Calculated properties

rev-vdW-DF2 run on fluorine transfer to the surface (MoF5* → MoF4* + F*) on Si-terminated Mo3Si(110) with an initial Si adatom density of 8.9 nm⁻², simulation cell of 1.35 nm² in the surface plane (remark: this method missed its lab check on clean surfaces' barriers) finished: activation barrier from the adsorbed reactant = 0.22 eV, energy of the transition state relative to the gas-phase reactant = -1.66 eV, energy of the transition state less that on the clean surface, both relative to the gas = 1.03 eV
r²SCAN run on Si in Fd-3m, Ge on Si's site at the perfect 60° dislocation, Burgers vector 1/2⟨110⟩, line along ⟨110⟩, glide plane (111), core structure: glide set, with a 5/7 ring and its core atoms paired along the line, one defect per 15.4 Å of line finished: distance from Ge to its nearest atom (in the bulk, charge 0) = 2.39 Å, Löwdin charge of Ge (in the bulk, charge 0) = -0.08 e, relaxation volume (in the bulk, charge 0) = 2.2 Å³
PBEsol on r2SCAN geometries run on ruthenium aluminide in Pm-3m, vacancy-mediated Os diffusion, substitutional on the Ru site, paired with V_Ru (remark: not checked against measurements; activation energies built on it missed their lab check) finished: migration barrier (in all three dimensions) = 2.68 eV, top of the highest hop in which the guest moves (above the lowest guest-vacancy pair) = 2.68 eV
ωB97X-D3(BJ) run on an intermediate of the gas-phase ligand exchange Sc(MeCp)3 + Al(CH3)3 → Sc(MeCp)2(CH3) + Al(MeCp)(CH3)2, singlet, with both the old and the new bonds finished: Al-C distance (bond that the reaction forms) = 2.14 Å, Al-C Mayer bond order (bond that the reaction forms) = 0.71
r²SCAN run on Pt in Fm-3m, Ar trapped at a vacancy, vacancies in equilibrium, under 1 bar of Ar, if no compound forms (remark: not checked against measurements; run without spin, though r2SCAN would give the crystal moments) finished: log10 of the solubility in Ar atoms per host atom (100 °C) = -84.9, log10 of the solubility in Ar atoms per host atom (400 °C) = -50.1, log10 of the solubility in Ar atoms per host atom (800 °C) = -33.9
r2SCAN+rVV10 run on bare β-Ga2O3(010), etch step *Ga + *OH + HF(g) → *Ga-F + H2O(g) (HF turning OH into H2O; once the site has reacted with 1 HF), 1.37 nm² cell (remark: not checked against measurements; the surface is metastable, as it has a lower form) finished: activation barrier (from the adsorbed state) = 0.02 eV, transition-state energy (relative to the separated reactants) = -0.41 eV, reverse barrier (from the adsorbed products) = 0.95 eV
r2SCAN+rVV10 run on SiO2(101) (α-cristobalite, 4.9 single silanols/nm²), reaction Al-O-H* + Sn(NMe2)4 → Al-O-Sn(NMe2)3* + HNMe2 (next cycle's ligand exchange; following O-H* + AlMe3 → O-AlMe2* + CH4 and then O-AlMe2* + H2O → O-AlMe(OH)* + CH4 and then O-AlMe(OH)* + H2O → O-Al(OH)2* + CH4; the grafted Al is bonded to one O and one OH of the surface), periodic cell with a 1.63 nm² cross section (remark: this method missed its lab check on barriers; a barrierless path may exist; a lower path may exist; the starting surface has a lower form) finished: activation barrier (from the adsorbed state) = 0.19 eV, transition-state energy (relative to the separated reactants) = -1.45 eV, reverse barrier (from the adsorbed products) = 0.67 eV, overall barrier (largest rise from any state to a later one, desorption included) = 0.87 eV
r²SCAN run on baddeleyite-type hafnia, (Mg_{Hf}–H_{i}) defect complex, μ_tot(q = 0) = 1 μB, μ_tot(q = -1) = 0 μB (remark: one charge is never the lowest (negative U); such barriers missed their lab check, and real ones can be far lower) finished: classical capture barrier from the configuration-coordinate curves (electron capture at charge 0) = 1.41 eV
ωB97X-D3(BJ) run on gas-phase ligand exchange Mo(N(CH3)2)4 + AlCl3 → Mo(N(CH3)2)3Cl + Al(N(CH3)2)Cl2 finished: reaction entropy at 298 K and 1 bar = 24.2 J/(mol K), zero-point contribution to the reaction enthalpy = 3.5 kJ/mol
RPBE ΔSCF on r2SCAN+rVV10 geometries run on clean Cu(100), F atom (bonded to 2 Cu of the surface; one of 2 alike) of reacted NF3 (split into FN (on Cu) and 2 × F (on Cu)), θ = 0.99 nm⁻² (remark: its lab check passed, but had no case like this; other products may be lower) finished: core-level F 1s binding energy (from the Fermi level, calibrated to one measured line) = 682.82 eV
r2SCAN-D4//ωB97X-D3(BJ) run on exchange reaction SiBr3CH3(g) + Al(CH3)3(g) → SiBr2(CH3)2(g) + Al(CH3)2Br(g) (remark: not checked against measurements) finished: reaction enthalpy at 298 K = -96.9 kJ/mol
HSE06 on r2SCAN geometries run on a-In-Zn-O (cation ratio In:Zn = 1:3), O atom (bonded to 1 In and 3 Zn; 2.90 Å from the defect) at an O vacancy with one H 3.4 Å away (charge -1; as H on metal; the missing O was bonded to 4 Zn; the metals nearest to the vacant site are In at 1.8 Å, Zn at 1.9 Å, Zn at 1.9 Å, Zn at 2.7 Å and Zn at 3.1 Å) (remark: such values missed their lab check; a learned potential made the glass; it may ionize in a larger cell; metals trap two of the electrons, and in HSE06 such forms are almost never as stable as charge +1) finished: quadrupole coupling C_Q of ¹⁷O = -2.23 MHz
r2SCAN+rVV10 + SOC run on single Ni atom adsorbed on free-standing monolayer 2H-MoS2 under −2% biaxial strain (remark: such values missed their lab check) finished: transition level above valence band (+1/0) = -0.05 eV, transition level below conduction band (+1/0) = 1.97 eV, transition level relative to the vacuum level (+1/0) = -6.08 eV, transition level above valence band (0/-1) = 2.22 eV, transition level below conduction band (0/-1) = -0.30 eV, transition level relative to the vacuum level (0/-1) = -3.81 eV
LC-ωPBE-D3(BJ)/SMD//B3LYP-D4 run on reaction of H3O⁺(aq) with the GeO2 model cluster Ge(OGeH3)2(OH)-OGeH3 that hydrolyzes the Ge–O bond, extra explicit waters: 3, etchant: 1 M, mechanism: associative, path: alternative to the lowest found (remark: this method missed its lab check; probably too high, as the hydronium must stay beside the bond) finished: Gibbs energy barrier at 25 °C (largest rise from the reactants or any minimum reached first) = 54.0 kJ/mol
r2SCAN+rVV10 run on Ge(111), with one H on each top Ge atom, after replacing 0.8 H per nm² by Cl, removal of one surface atom as GeCl(g), 1.25 nm² cell (remark: not checked against measurements; an upper bound) finished: removal energy (at the easiest site found, with any ligands taken from the surface) = 5.02 eV
HISS run on zinc blende gallium arsenide, N_{i} defect, total magnetic moment 0 μB for q = +1 and 1 μB for q = 0, metastable configuration at q = +1 (remark: such barriers missed their lab check, and real ones can be far lower) finished: classical capture barrier from the configuration-coordinate curves (hole capture at charge 0) = 0.02 eV, Marcus capture barrier (hole capture at charge 0) = 0.02 eV
PBEsol ΔSCF on r2SCAN+rVV10 geometries run on clean Rh(111), O atom (bonded to W, and to Rh of the surface) of intact adsorbed WOCl4, θ = 1.01 nm⁻² (remark: not checked against measurements; partly dissociated, with a bond stretched by over 18%; at best metastable, as a reacted form is lower) finished: core-level O 1s binding-energy shift (relative to O bonded to W in gaseous WOCl4, after adding the adsorbate-free surface's work function) = -2.87 eV
r2SCAN+rVV10 run on 4H-SiC(0001) slab whose top-layer Si atoms are each capped with a single H, etch step (*C)3Si• + C2F6(g) → (*C)3SiF + CF3(CF2)(g) (the dangling bond taking F from C2F6), periodic slab with a lateral area of 0.98 nm² (remark: not checked against measurements; on the hexagonally stacked one of this polytype's two terraces) finished: adsorption energy before reaction (negative if bound) = -0.22 eV, reaction energy (from the separated reactants to the separated products) = -1.32 eV, reaction energy (from the separated reactants to the adsorbed products, before desorption) = -1.56 eV, desorption energy of the gaseous product = 0.25 eV
RPBE on r2SCAN geometries run on Ta4N5 in I4/m, Zr interstitial migration (remark: not checked against measurements) finished: migration barrier (in all three dimensions) = 5.14 eV, solution energy at the highest saddle (against bulk Zr) = 4.76 eV
RPBE//rev-vdW-DF2 run on COOH adsorbed on Ru(10-15) precovered with 1.2 dmpd per nm², 1.69 nm² cell, dmpd: 2,4-dimethylpentadienyl (remark: the same calculation in rev-vdW-DF2 missed its lab check on clean surfaces; the clean surface's cell may differ in width) finished: change in adsorption energy from the clean surface (positive if weaker) = 0.18 eV
harmonic transition-state theory on RPBE//rev-vdW-DF2 run on BH3* → BH2* + H* on Mo(321) precovered with 3.0 (CH3)3CN/nm², simulation cell of 1.67 nm² in the surface plane (remark: the layer has a lower arrangement that the search missed; counts from the reactant's rearranged layer; the search may have missed a lower arrangement of the layer; any barrier to entering the layer is left out) finished: log10 of the reaction probability per collision from the gas (300 °C, if the layer doesn't block it) = 0.0
rev-vdW-DF2 run on AlH3I on Al-terminated D0₂₃-ZrAl3(110) finished: net Bader charge on the adsorbate = -1.77 e, work function change on adsorption (one adsorbate per 1.47 nm²) = 0.25 eV, highest harmonic wavenumber of the adsorbate = 1336 cm-1
r2SCAN with semicore states run on amorphous In-Ga-Zn oxide (In:Ga:Zn = 4:1:1), In atom (bonded to 6 O at 2.15 to 2.24 Å), defect-free, quenched sample 6 (remark: such values missed their lab check, which had only other elements; a learned potential made the glass) finished: quadrupole coupling C_Q of ¹¹⁵In = 90 MHz
ωB97X-D3(BJ) run on post-reaction complex of the ligand exchange SiHCl(CH3)2 + Al(CH3)3 → SiH(CH3)3 + Al(CH3)2Cl in the gas phase, multiplicity: singlet finished: Al-Cl distance (bond that the reaction forms) = 2.14 Å, Al-Cl Mayer bond order (bond that the reaction forms) = 1.02